With optB88-vdW//rev-vdW-DF2, we obtain for the reaction NiCl2* + SiI3* → NiCl* + SiClI3* on Ni/Si-terminated NiSi(010) (axes b < a < c) (remark: the same calculation in rev-vdW-DF2 missed its lab check; an adsorbate has partly split; a reactant or product has no intact minimum; further bonds break past the saddle) a ΔE‡ from the separately adsorbed reactants of 0.23 eV. With HSE, we obtain for interstitial Pd in Mg3CdTe4 in P-43m (an ordered alloy) (remark: a lower state may be missing; spin-orbit coupling matters here, and is left out; less sure for a partly filled d or f shell; the host's gap may be too narrow; this method missed its lab check) a trap level Et − Ev (+/0) of 0.47 eV and a trap depth Ec − Et (+/0) of 2.28 eV.